{"compound": "amorphous InGaZnO4 (cooled at 270 K/ps)", "system": "Zn atom (bonded to 4 O; 3.81 Å from the defect) at interstitial H (charge -1; as H on metal; nearest metals Zn at 1.7 Å, In at 1.8 Å, Zn at 2.9 Å, Ga at 3.2 Å and In at 3.4 Å)", "method": "DFT (r2SCAN)", "remark": "such values missed their lab check; a learned potential made the glass; usually not the lowest form at this charge; includes a lasting rearrangement of the glass", "⁶⁷Zn quadrupolar coupling constant C_Q [MHz]": -18.6, "quadrupole asymmetry parameter η": 0.66}